Computed values

With r2SCAN-D4//ωB97X-D3(BJ), we obtain for the gas-phase dissociation MnEt(CO)5 → Mn(CO)5 + C2H5 (remark: not checked against measurements) a ΔE_diss(0 K) of 1.57 eV.
With CCSD(T)//ωB97X-D3(BJ), we obtain for the gas-phase dissociation SnH3(NEt2) → SnH3 + NEt2 (remark: not checked against measurements) a ΔE_diss(0 K) of 2.62 eV.